r2SCAN+rVV10 gives an N atom (bonded to 2 H and C, and to Si of the surface) of intact adsorbed aniline on beta-Si3N4 (0001) (clean surface) (at a coverage of 0.67/nm²) (remark: the surface is metastable, as it has a lower form) a shortest N-H bond distance of 1.02 Å, a longest N-H bond distance of 1.03 Å, a bond length d(N-C) of 1.46 Å, an interatomic distance of the N-Si bond (adsorbate to substrate) of 1.88 Å and a height above the topmost non-hydrogen atom of the adsorbate-free surface of 1.3 Å.